Calculated properties

1. CsLaI3 (space group No. 194): r²SCAN+rVV10 density 4.65 g/cm³, energy above competing phases 44 meV/atom, cohesive energy 3.54 eV/atom, states at Fermi level 0.37 per eV per atom
2. NaAgPb2F11 (space group No. 2): r2SCAN meta-GGA density 5.40 g/cm³, energy above competing phases -20 meV/atom, cohesive energy 3.36 eV/atom
3. Co3RuP2 (space group Pmn21): r²SCAN+rVV10 density 8.48 g/cm³, energy above competing phases 21 meV/atom, cohesive energy 5.26 eV/atom, states at Fermi level 0.33 per eV per atom
4. tricesium bismuthide (space group No. 63): DFT (PBE) density 3.89 g/cm³, energy above competing phases 137 meV/atom, cohesive energy 1.39 eV/atom, states at Fermi level 0.33 per eV per atom; vs measured: Cs3Bi (cubic, Fd-3m): density 5.01 g/cm³ (calculated from crystal structure)
5. LiNiBe5 (space group No. 187): r2SCAN meta-GGA density 3.01 g/cm³, cohesive energy 3.69 eV/atom, states at Fermi level 0.206 per eV per atom
6. Ba3Pb3V4O16 (space group No. 1): r2SCAN meta-GGA density 6.15 g/cm³, energy above competing phases 10 meV/atom, cohesive energy 5.63 eV/atom
7. Th5Si2C (space group No. 15): r2SCAN meta-GGA density 10.02 g/cm³, cohesive energy 6.28 eV/atom, states at Fermi level 0.857 per eV per atom
8. Cs2NaGaH6 (space group Fm-3m): DFT (PBEsol) density 4.00 g/cm³